Simulation summary

r²SCAN+rVV10 gives the etch step (*O)2SiF2 + CF4(g) → (*O)SiF3 + *OCF3 (CF4 breaking the Si-O back bond) on α-quartz SiO2(0001) slab at a geminal hydroxyl coverage of 9.7 OH/nm² (1.44 nm² surface cell) (remark: this method missed its lab check on barriers; a lower path may exist) an activation barrier relative to the adsorbed reactants of 4.18 eV, a TS energy relative to isolated reactants of 3.97 eV, a reverse barrier of 2.32 eV and an Ea,overall (largest value of later-state energy minus earlier-state energy) of 4.18 eV. r²SCAN+rVV10 predicts that the reaction Si-H* + SiMe3(NMe2) → Si-NMe2* + SiHMe3 (SiMe3(NMe2) = (dimethylamino)trimethylsilane) on Si(100)-(2×1):NH2,H (one pair per dimer, NH2 confined to one side of the dimer row) (1.18 nm² supercell) (remark: this method missed its lab check on barriers; a higher saddle may lie on the way; an unconfirmed saddle) has an activation energy from the adsorbed state of 1.49 eV and an ETS relative to the separated reactants of 0.94 eV. r²SCAN+rVV10 gives the etch step (*Ge)2(*GeH)Ge(OH) + HF(g) + H2O(g) → (*Ge)2(*GeH)GeF + H2O(g) + H2O(g) (HF replacing OH, with H2O as the proton's relay) on Ge(100)-(2×1), with one OH and one H on each dimer, and every OH on the same side of the row (at a site where one Ge atom starts bonded to O at 1.80, Ge at 2.44, Ge at 2.45, Ge at 2.51 Å, 1.28 nm² cell) (remark: this method missed its lab check on barriers) an activation barrier relative to the adsorbed state of 0.52 eV, a transition state energy with respect to the separated reactants of -0.94 eV, a backward barrier from the adsorbed product state of 0.29 eV and an overall energy barrier, desorption included (largest energy rise from any state to any later state) of 1.17 eV. r²SCAN+rVV10 predicts that the reaction SiH3* → SiH* + H2(g) (elimination from an adsorbed fragment; the group's H leaves with one of its own H atoms) at the two atoms of one dimer (Ge-SiH3 and Ge-H) on otherwise H-covered Si(001)-2×1 (2.36 nm² cell) (remark: not checked against measurements) has an activation energy of 2.15 eV. rev-vdW-DF2//r²SCAN+rVV10 gives the reaction O-H* + SiMe2(C2H4CF3)(NMe2) → O-SiMe2(C2H4CF3)* + HNMe2 (SiMe2(C2H4CF3)(NMe2) = (dimethylamino)dimethyl(3,3,3-trifluoropropyl)silane) on a-Al2O3 slab with 7.2 surface OH per nm² (1.11 nm² supercell) (remark: r2SCAN+rVV10 missed its lab check on barriers; a higher saddle may lie on the way; one patch of a glass that a learned potential made; the saddle covers only part of the step; the slab has a lower form) an activation energy from the adsorbed state of 0.75 eV and an ETS relative to the separated reactants of -0.47 eV. rev-vdW-DF2//r²SCAN+rVV10 predicts that the reaction BH3(g) → BH2* + H* (dissociative adsorption) at the two atoms of one dimer (bare Si and bare Si) on clean silicon (001) 2×1 surface with one phosphorus atom in the nearest like top-layer site not bonded to the site (2.36 nm² surface cell) (remark: r2SCAN+rVV10 missed its lab check on barriers) has an activation barrier relative to the adsorbed state of 0.06 eV, an ETS relative to separated reactants of -1.93 eV and a reverse barrier of 0.05 eV. r²SCAN+rVV10 predicts that the reaction MoCl5 → MoCl4* + Cl* at a full inhibitor layer of imidazole (bound by imidazole → C3H3N2* + ½ H2; 5.9 per nm²) on clean Mo(110) surface (1.54 nm² supercell) (remark: not checked against measurements; the adsorbed precursor is ionized, so this holds only at about one per cell) has an activation energy from the adsorbed state of 1.74 eV. RPBE//r²SCAN+rVV10 predicts that the reaction thiophene → C4H4S* (with its ring open) on bare TiN(100) (1.16 nm² cell) (remark: r2SCAN+rVV10 missed its lab check on barriers) has an activation energy from the adsorbed state of 0.85 eV and an ETS relative to the separated reactants of 1.22 eV. RPBE//r²SCAN+rVV10 gives the ligand transfer F* + Si(CH3)4 → CH3* + SiF(CH3)3, which hands CH3 to a top Hf atom (originally bonded to 5 F and 1 O) on amorphous HfO2 with 6.7 F per nm² (1.19 nm² cell) (remark: r2SCAN+rVV10 missed its lab check on barriers; one patch of a glass that a learned potential made; the surface is metastable, as it has a lower form) an activation barrier relative to the adsorbed state of 2.07 eV, a transition state energy with respect to the separated reactants of 2.35 eV, a backward barrier from the adsorbed product state of 1.04 eV and an overall energy barrier, desorption included (largest energy rise from any state to any later state) of 2.35 eV. HSE06-D3(BJ)//r²SCAN+rVV10 predicts that the reaction aniline → NHPh* + H* (by N-H scission, opening one of the surface's Si-N bonds) on amorphous Si3N4 with 4.3 F and 4.3 NH per nm² (1.16 nm² cell) (remark: r2SCAN+rVV10 missed its lab check on barriers; its edge-sharing tetrahedra may be unusually reactive; one patch of a glass that a learned potential made; the slab has a lower form) has an activation energy from the adsorbed state of 1.16 eV and an ETS relative to the separated reactants of 0.15 eV. HSE06-D3(BJ)//r²SCAN+rVV10 predicts that the reaction H* + H* → H2(g) (recombinative desorption) at neighbouring atoms of two dimers in one row (Si-H and Si-H) on Si(001)-(2×1):H with one Sn atom at the nearest non-bonded equivalent top-layer site to the reaction site (2.36 nm² surface cell) (remark: r2SCAN+rVV10 missed its lab check on barriers) has an activation energy of 2.31 eV, a backward barrier from the adsorbed products of 0.05 eV and an overall activation energy, largest rise from any state to a later one, with desorption included of 2.33 eV. HSE06-D3(BJ)//r²SCAN+rVV10 gives the reaction Hf(NEtMe)4 → Hf(NEtMe)3* + NEtMe* (with further changes of bonds; Hf(NEtMe)4 = tetrakis(ethylmethylamido)hafnium) on Cu2O(100) with 5.6 bridging OH per nm² (a model of copper's native oxide) (1.43 nm² cell) (remark: r2SCAN+rVV10 missed its lab check on barriers; a higher saddle may lie on the way; an unconfirmed saddle) an activation energy from the adsorbed state of 0.57 eV and an ETS relative to the separated reactants of -1.04 eV.